Simulation summary

When the etch step (*O)3SiF + PF5(g) → (*O)2SiF2 + *OPF4 (PF5 breaking the Si-O back bond) on noncrystalline SiO<sub>2</sub> surface with 4.1 OH per 100 Å² (fourfold-coordinated Si, initially 1.58 Å from F and 1.60/1.61/1.63 Å from its O neighbors, 1.60 Å bond dissociates, 1.45 nm² simulation cell) is calculated with r²SCAN+rVV10 (remark: one patch of a glass that a learned potential made; one site of one small amorphous model; the reference surface relaxed to a lower form; the surface is metastable, as it has a lower form), the length of the new Si-F bond in the product is 1.56 Å and the length of the new O-P bond in the product is 1.56 Å.
We ran r²SCAN+rVV10 on the etch step (*Si)2(*SiF)SiF + F(g) → (*Si)2SiF2 + *SiF• (F• breaking the Si-Si dimer bond; biaxially strained by -2%) on fluorine-passivated Si(100)-2×1 surface with one fluorine atom on each dimer atom (in-plane cell area of 1.14 nm²) and found that its length of the new Si-F bond in the product is 1.60 Å.